Formula  Space group  System  Theory  Remark  Electron effective mass [m_0]
Y2Al3BN6  Cm  under 1.5 GPa pressure  DFT-PBE  -  0.49
As2Te2Se  R3m  -  PBE+D4  doubtful: the gap is so narrow that the bands may be inverted  0.06
GeBiInTe4  -  free-standing 2D crystal  GLLB-SC  -  0.27
K2Li8TaNbO10  P1  (010) biaxial strain, ε = -0.8%  optB86b-vdW  doubtful  6.44